DFT results

* the gas-phase reaction Si(OH)(OMe)3 → Si(OMe)3 + OH: a collision-limit estimate on ωB97M-V//PBE0-D3(BJ) (remark: not checked against measurements) log10 of an upper bound on the high-pressure rate constant in s⁻¹ (200 °C) -45.7, log10 of an upper bound on the high-pressure rate constant in s⁻¹ (300 °C) -34.6, log10 of an upper bound on the high-pressure rate constant in s⁻¹ (400 °C) -26.8
* amorphous Si28B6P4O75 (BPSG, 3 B : 2 P : 14 Si), one H2O molecule, energetically preferred site in one glass model, centered 1.99 Å from the nearest atom of the unperturbed network, closest approach H–O at 1.54 Å: r2SCAN on r2SCAN+rVV10 geometries (remark: not checked against measurements; the glass is a bond-switching model) solution energy (from the free gas, negative if bound) -0.84 eV
* elementary step cyclo[C(CH)CHCHCHCH]* + O* -> cyclo[C(C)CHCHCHCH]* + OH* on the Ru(0001) surface: RPBE//rev-vdW-DF2 activation barrier from the separately adsorbed reactants 1.47 eV
* dissociation of adsorbed MoF4 into MoF3* and F* on Si-terminated Mo3Si(110): harmonic transition-state theory on rev-vdW-DF2 (remark: this method missed its lab check on barriers; a bond is so stretched that an adsorbate may be little more than its pieces) log10 of the forward rate constant in s⁻¹ (200 °C) 11.2, log10 of the forward rate constant in s⁻¹ (300 °C) 11.5, log10 of the forward rate constant in s⁻¹ (400 °C) 11.6
* stepped Si(001)-(2×1) with rebonded SB steps, H-terminated except at the reaction site, reaction PH2C(CH3)3(g) → PHC(CH3)3* + H* (dissociative adsorption) at two neighbouring rebonded atoms at a step's foot (bare Si and bare Si), surface cell area 4.73 nm²: HSE06-D3(BJ)//r2SCAN+rVV10 (remark: r2SCAN+rVV10 missed its lab check on barriers) activation barrier (from the adsorbed state) 0.23 eV, transition-state energy (relative to the separated reactants) -1.63 eV, reverse barrier 1.34 eV
* the gas-phase dissociative electron attachment e⁻ + ZnH(tBu) → Zn(tBu)⁻ + H: B2GP-PLYP-D3(BJ)//ωB97X-D3(BJ) (remark: not checked against measurements) thermochemical threshold energy at 0 K 2.24 eV
* the gas-phase dissociative electron attachment e⁻ + GaCl2(PH3) → GaCl(PH3)⁻ + Cl: PBE0-D3(BJ)//ωB97X-D3(BJ) (remark: not checked against measurements) thermochemical threshold energy at 0 K 2.17 eV
* quartz (silica) (P3_221), silicon-site vacancy, lowest-energy configuration for each charge state: r²SCAN (remark: depends on the cell's size; not checked against measurements) lowest principal value of the elastic dipole (positive if it expands the crystal) (charge 0) -21.3 eV, middle principal value of the elastic dipole (positive if it expands the crystal) (charge 0) 2.4 eV, highest principal value of the elastic dipole (positive if it expands the crystal) (charge 0) 11.6 eV
* monoclinic ZrO2 (P21/c), Cu on Zr's site, in its lowest form at each charge: HSE06 (remark: not checked against measurements) transition level above valence band (-2/-3) 4.17 eV, pressure coefficient of the transition level's height above the valence band (-2/-3) 33 meV/GPa, pressure coefficient of the transition level's depth below the conduction band (-2/-3) -36 meV/GPa
* bare (111)-oriented rhodium surface, Cl atom (bonded to 3 Rh of the surface) of reacted BCl3 (split into BCl2 (on Rh) and Cl (on Rh)), surface concentration Γ = 1.01 nm⁻²: RPBE ΔSCF on r2SCAN+rVV10 geometries (remark: not checked against measurements; other products may be lower) core-level Cl 2p3/2 binding-energy shift (relative to Cl bonded to B in gaseous BCl3, after adding the adsorbate-free surface's work function) -3.10 eV
* amorphous Si3N4 with 4.3 NH2 and 4.3 NH per nm², reaction N-H* + Ru(cymene)(chd) → N-Ru(cymene)(chd·H)* (Ru(cymene)(chd) = (1,3-cyclohexadiene)(p-cymene)ruthenium) at a full inhibitor layer of acetic acid (bound by AcOH + NH2* → C2H3O2* + NH3; 4.3 per nm²), 1.16 nm² cell, gas at 10 Pa: transition-state theory on HSE06-D3(BJ)//r2SCAN+rVV10 (remark: not checked against measurements; a spectator ligand has slipped on or left its metal; its edge-sharing tetrahedra may be unusually reactive; one patch of a glass that a learned potential made; the slab has a lower form; with estimated vibrations) Arrhenius activation energy of the reaction from the adsorbed state (250 °C) 3.11 eV, log10 of the rate constant of the reaction from the adsorbed state in s⁻¹ (250 °C) -15.7, log10 of the reverse rate constant in s⁻¹ (250 °C) 5.0, log10 of the forward rate per site in s⁻¹, ignoring the reverse reaction (250 °C) -22.1
* Hi⁺ bonded to O at the 180° domain boundary on the (100) plane in polar Pca2₁ ZrO2, no sign change of the tetragonal X2⁻ mode, polar layers in register, net charge +1, defect at fractional position (0.25, 0.75, 0.25) of the nonpolar parent, O site with CN = 3, wall area 51 Å² per defect: PBEsol on r2SCAN+rVV10 geometries (remark: not checked against measurements; uncorrected for its images' field, which can attract the wall) size of its energy difference between the two domains 0.005 eV
* gaseous GeBr⁺, singlet, cation of: bromogermylidyne radical: ωB97X-D3(BJ) Hirshfeld charge on the Ge atom 0.84 e, Hirshfeld charge on the Br atom 0.16 e
* fluorinated monoclinic HfO2(-111), with 18.3 F per nm², reaction Hf(NH2)3* + F* → Hf vacancy + HfF(NH2)3(g) at a top Hf atom (originally bonded to already come out onto the surface, 6.3 Å from its site, and has 6 F), in a rebuilt form of the surface, 1.31 nm² cell: HSE06-D3(BJ)//r2SCAN+rVV10 (remark: not checked against measurements; the surface has many rebuilt forms, and lower ones may exist; the surface is metastable, as it has a lower form) desorption energy of the etch product 4.06 eV
* wurtzite AlN with silicon substituted on 6.25% of cation sites and a compensating cation-vacancy concentration of 2.08% of cation sites, (0001)-oriented film at 0% biaxial strain, single Al44Si3N48 special quasirandom structure, monodomain: r2SCAN+rVV10 (remark: this method missed its lab check) piezoelectric constant d33,f of a clamped film (along its normal) 4.04 pm/V
* gas-phase dissociative electron attachment e⁻ + C6H5I → C6H4I (SMILES Ic1[c]cccc1) + H⁻, parent molecule: iodobenzene: CCSD(T)//ωB97X-D3(BJ) (remark: not checked against measurements) thermochemical threshold energy at 0 K 4.10 eV